DFT results

HSE06 run on beta-silicon nitride (P6₃/m), Ge(Si)-P(Si), total spin moment of 0 μB in the +1 charge state and 1 μB in the 0 charge state (remark: one charge is never the lowest (negative U); such barriers missed their lab check, and real ones can be far lower) finished: Marcus capture barrier (electron capture at charge +1) = 0.00 eV, classical capture barrier from the configuration-coordinate curves (hole capture at charge 0) = 1.91 eV, Marcus capture barrier (hole capture at charge 0) = 2.11 eV